Calculated properties

Crystal  Symmetry  Method  Mean density of states in a window of roughly ±0.2 eV centred on E_F [states/eV per atom]
Cu4CoNiSn2  Amm2  DFT-LDA  0.569